Crystal	Space group	Case	Theory	Result
(100) Au2PdZn6 surface	C2/m, no. 12	16.7 Å slab	r2SCAN meta-GGA	WF 4.27 eV
(101) Sb2Ti5Zn surface	I4/mcm, no. 140	9.2 Å slab	r²SCAN+SOC	WF 3.78 eV
In2Se (diindium selenide)	C2/m, no. 12	(100) surface, 9.1 Å slab	DFT (PBEsol)	average distance from each atom to its closest neighbor 2.854 angstrom; distance between the top and bottom atomic planes of the slab 7.225 angstrom; minimum interatomic distance 2.685 angstrom
(100) Ge2HfNi surface	Pmn21, no. 31	3.9 Å slab	r2SCAN meta-GGA	γ_surf 1.20 J/m^2